MACE-MPA-0 (machine-learned potential) run on Al7BN8 (P3m1, no. 156) finished: energy of mixing from AlN and BN in the P63mc structure = 114.9 meV/atom